Simulation summary

crystal, symmetry, system, theory, result
C14 Be2W, P63/mmc, "neutral H interstitial, 36-atom cell", HSE06, DOS within ~0.4 eV of EF 0.148 states/eV per atom
InGaPAs, "R3m, #160", "neutral P vacancy (site 2 of 4), relative to the pure elements, supercell of 48 atoms", PBEsol, E_f 2.25 eV